Computed values

AlSeCl (space group Pmmn), P = 1.5 GPa / r²SCAN+D3(BJ) (remark: doubtful: two programs disagree under rev-vdW-DF2) / calculated band gap: 1.57 eV